First-principles data

DFT (LDA) gives SbYS3 [R3c] (at 0.5 GPa) a calculated min. direct gap of 1.249 eV.

r2SCAN+rVV10 predicts that tetragonal ordered Ti0.5Zr0.5GeO4 [I-4m2] has a calculated min. direct gap of 3.375 eV.

HSE06@PBE predicts that Zn3STe2 [C222] has a calculated min. direct gap of 2.000 eV.

rSCAN predicts that monoclinic Al3 Ga3 In1 Sb7 [Cm] has a calculated min. direct gap of 0.905 eV.

DFT (PBEsol) predicts that a sheet of WSeTe (+1.2% biaxial strain in its plane) has a calculated min. direct gap of 1.301 eV.

DFT (PBEsol) gives cubic HgSO4 (mercuric sulfate) [F-43m] (pressure: 2 GPa) a calculated min. direct gap of 1.939 eV.

PBE0@PBE gives Cs2LiLaBr6 [Fm-3m] (on the lattice of Cs2LiLaI6) (remark: doubtful: the result may have an error that comes from the set-up or the analysis) a calculated min. direct gap of 7.963 eV.

DFT (PBE) predicts that hexagonal ordered W0.5Mo0.5Te2 [P-6m2] (under biaxial strain of +0.8% in the (0001) plane) has a calculated min. direct gap of 0.837 eV.

HSE06@PBE gives hexagonal Mo1 Se1 Te1 [P-6m2] (under biaxial strain of -1.5% in the (0001) plane) a calculated min. direct gap of 1.373 eV.

rSCAN predicts that trigonal Cd1 O12 Pb1 Sb4 [P-31m] has a calculated min. direct gap of 2.783 eV.

HSE06@PBE predicts that orthorhombic Hg1 I2 N1 P1 [Amm2] (pressure: 4 GPa) has a calculated min. direct gap of 1.529 eV.

HSE06@PBE predicts that InGa2AlO6 [R3] (-0.75% biaxial strain in the (0001) plane) has a calculated min. direct gap of 4.133 eV.